K₂Na₃B₃ (Cmce); DFT-r2SCAN; theoretical density 1.13 g/cm^3; E_compound − E_competing phases 65 meV atom⁻¹; atomisation energy per atom 2.93 eV atom⁻¹; total density of states (TDOS) at EF 0.37 per eV per atom
Mn2Ga2AlSi (Pmm2); DFT-r2SCAN (remark: the magnetic order is undecided); magnetic moment per atom 0.00 μB/atom
MnIn₂AlO₆ (P6̄m2); DFT-HSE06; calculated band gap Eg 2.24 eV
Th₃SeS₂ (I4/mmm); the RPA on the bulk modulus (on r2SCAN's orbitals); RPA bulk modulus 125 GPa
TaMnSi₂ (Pnma); DFT-r2SCAN; maximum local moment m_max 1.94 Bohr magnetons; volume magnetization μ0M 0.00 T; magnitude of the spin polarisation of the Fermi-level density of states 0.00 %; FM stabilisation energy against the most favourable competing order -28 meV per magnetic atom
Mg₃HfO₅ (Pmma); DFT-r2SCAN; volume per atom 10.9 Å^3/atom
Sr₃MnAsF₅ (P4/nmm); r2SCAN+U; E(lowest collinear) − E(spin spiral) 0.0 meV per magnetic atom; deviation from collinearity of the nearest mutually rotated spins in the spin spiral 0.00 deg; turn angle per unit length of the magnetic spiral 0 ° per nm
FePdSnGeS₄ (P2₁); r2SCAN+rVV10; theoretical density 5.71 g/cm^3; E_compound − E_competing phases 53 meV atom⁻¹; atomisation energy per atom 4.13 eV atom⁻¹
WSe₃ (P3); r2SCAN+rVV10; theoretical density 7.70 g/cm^3; E_compound − E_competing phases 50 meV atom⁻¹; atomisation energy per atom 4.54 eV atom⁻¹
LaNbF₇ (P1); r2SCAN+rVV10; calculated minimum vertical gap between the valence and conduction bands 2.68 eV
YNb₂O₃ (P1̄); DFT-r2SCAN; theoretical density 6.50 g/cm^3; atomisation energy per atom 6.96 eV atom⁻¹; total density of states (TDOS) at EF 0.216 per eV per atom
Mo₂Mn₄Al₃C₃ (Cmcm); DFT-r2SCAN; maximum local moment m_max 2.39 Bohr magnetons; volume magnetization μ0M 0.00 T; magnitude of the spin polarisation of the Fermi-level density of states 0.00 %; FM stabilisation energy against the most favourable competing order -4 meV per magnetic atom
Li₃ScNi₂ (Cm); DFT-r2SCAN; magnetic moment per atom 0.00 μB/atom
SrSc₂IrO₆ (P1); DFT-r2SCAN; volume per atom 12.1 Å^3/atom
beta-SiC; r2SCAN+rVV10; magnetic moment per atom 0.00 μB/atom
NbPO5 (C2221); r2SCANh; formation energy -2.46 eV atom⁻¹
Y₆FeNi (P2₁/m), (0 1 0) facet; DFT-r2SCAN; E_vac − EF 2.93 eV
Cr₄S₅ (Cmcm); DFT-r2SCAN; magnetic moment per atom 1.56 μB/atom
K2MgPb (Cmcm); DFT-r2SCAN; magnetic moment per atom 0.00 μB/atom
Y2VO5 (P212121); r2SCAN+U; formation energy -3.42 eV atom⁻¹
TiAs (P63/mmc); DFT-r2SCAN; shear modulus of elasticity 79 GPa; E-modulus 197 GPa
calcite-type VBO₃ (R3̄c), double counting: following, bands: pbesol, kelvin: 600; PBEsol+DMFT at 600 K; smaller of the magnetic-ion shares of the valence and conduction band edge states in DMFT, taken as 0 when no gap exists or a wide band sets it 90 %
IrWO₅ (P2₁); r2SCAN+rVV10; formation energy -1.69 eV atom⁻¹
FeB₂ (P6₃/mmc); DFT-r2SCAN; shear modulus of elasticity 190 GPa; E-modulus 460 GPa
VNiSi₂ (Immm); DFT-r2SCAN; volume per atom 12.1 Å^3/atom
BSe₂ (Pnma); diffusion Monte Carlo on cohesion (with LDA's fixed nodes, against r2SCAN); DMC correction to the cohesive energy -0.02 eV atom⁻¹
Ba3NiPd5 (Imm2); DFT-PBEsol; volume per atom 20.0 Å^3/atom
AuScGeO₅ (Cc); DFT-r2SCAN; theoretical density 7.38 g/cm^3; E_compound − E_competing phases 158 meV atom⁻¹; atomisation energy per atom 4.99 eV atom⁻¹
A15 W₃Si; DFT-r2SCAN; shear modulus of elasticity 153 GPa; E-modulus 392 GPa
Ca₇La₂SmLuO₉ (Cmmm); r2SCAN0 (remark: 4f moments left out); magnetic moment per atom 0.09 μB/atom
La₂Pd₁₂Si₇ (P3̄), (0001) facet; DFT-r2SCAN; specific surface energy 1.44 J/m²
Cu3GaTe4 (I-42m), (103) surface; r2SCAN+rVV10; specific surface energy 0.59 J/m²